Crystal  Space group  System  Functional  Remark  Result
monoclinic AgNiF4  No. 12  constrained to the PdAgF4 lattice  HSE06  -  magnetic moment per atom 0.2 μB/atom
cubic Rh4Zr4SbAs3  No. 215  uniaxially strained by -2.25% along [001], zero transverse strain  PET-OMAD-S (machine-learned potential)  -  strain-induced change in total energy 6.404 meV/atom; axial stress under uniaxial loading (tensile positive) -5.080 GPa
tetragonal Sn2Pd2Y  No. 129  -  r2SCAN  -  bulk modulus K 99 GPa
tetragonal Ru8Pt  No. 139  -  LDA  -  electronic density of states near the Fermi level (within about 0.2 eV) 1.058 states/eV per atom
trigonal TaTiYO6  No. 163  -  SevenNet-l3i5 (machine-learned potential)  -  bulk modulus K 151 GPa
MnFeHfGa2  I-4m2  -  PBEsol  -  lowest zone-center optical phonon frequency (negative if imaginary) 92.00 cm-1
C10H24P2O4  C2/m  at 2 GPa  r2SCAN+D4  -  volume per atom 8 Å³ per atom
NaLiGaSbS4  P2/m  on the lattice of NaLiScSbS4  HSE06  -  theoretical bandgap energy 1.1 eV
Mn3Ir4Ga  Pmmm  -2.4% biaxial strain in the (001) plane, other dimensions held  PBEsol  doubtful  mean nearest-neighbour distance 2.551 angstrom; shortest Ga–neighbor distance in the first coordination shell 2.560 angstrom; distance from Ga to its farthest first-shell neighbor 2.738 angstrom
CoCu6Al  P4/mmm  -  PBEsol  -  electronic density of states near the Fermi level (within about 0.4 eV) 0.515 states/eV per atom; largest local magnetic moment (spin contribution) 1.184 Bohr magnetons
cubic SnCoPd2  No. 216  -  HISS  -  electronic density of states near the Fermi level (within about 0.2 eV) 0.291 states/eV per atom; spin polarisation near the Fermi level -4.74 %; largest local magnetic moment (spin contribution) 1.982 Bohr magnetons
monoclinic Al2Si2O7  No. 11  -  DD-r2SCANH  -  theoretical minimum direct band gap 8.347 eV